First-principles data

r²SCAN+U+rVV10 run on triclinic Bi2NiO5 (bismuth nickel oxide) (P-1) finished: E_form = -1.17 eV per atom
r2SCAN run on orthorhombic Fe2Ru3Al intermetallic (Cmmm) finished: E_form = -0.24 eV per atom
r2SCAN run on orthorhombic TaFeSi2 (tantalum iron silicide) (Cmce), non-spin-polarized finished: E_form = -0.43 eV per atom
r²SCAN+U run on YNiO(BO3) (P1) finished: E_form = -2.73 eV per atom
r2SCAN run on tetragonal SrTa3O4 (strontium tantalum oxide) (P4mm) finished: E_form = -2.48 eV per atom
r2SCAN run on hexagonal SrInRhO4 (strontium indium rhodium oxide) (P63mc) finished: E_form = -1.61 eV per atom
r2SCAN run on cubic HfPdAuAl intermetallic (F-43m), non-spin-polarized finished: E_form = -0.68 eV per atom
r2SCAN run on Mn4Ir2Si (Pmmm) finished: E_form = -0.37 eV per atom